Simulation summary

formula  case  method  H-N distance at the transition state (a bond that the reaction forms, shorter of two) [Å]  H-N distance at the transition state (a bond that the reaction forms, longer of two) [Å]  W-N distance at the transition state (a bond that the reaction forms) [Å]  N-H distance at the transition state (a bond that the reaction breaks, shorter of two) [Å]  N-H distance at the transition state (a bond that the reaction breaks, longer of two) [Å]  W-N distance at the transition state (a bond that the reaction breaks) [Å]
β-Si₃N₄(0001) terminated with 6.0 NH₂ and 6.0 NH groups per nm²  reaction N-W(NtBu)2(NMe2)* + NH3 + NH3 → N-W(NtBu)2(NH2)* + HNMe2 + NH3 (co-reactant's ligand exchange; following N-H* + W(NtBu)2(NMe2)2 → N-W(NtBu)2(NMe2)* + HNMe2; the grafted W is bonded to one NH of the surface), cell area 1.50 nm²  r²SCAN+rVV10  1.19  1.34  2.24  1.25  1.41  2.19